First-principles data

rutile GeO2, Ge-site Ni (Ni_Ge), charge -2, spin 1, approx. D2h
functional: r²SCAN on HSE06 geometries
total spin population on the Ge atoms: 0.02 electrons
total spin population on the Ni atoms: 1.68 electrons
total spin population on the O atoms: 0.30 electrons

Ge, vanadium substitutional, at the experimental lattice, charge -1, S = 1, approximate Td symmetry
functional: r²SCAN on HSE06 geometries
total spin population on the Ge atoms: -0.20 electrons
total spin population on the V atoms: 2.20 electrons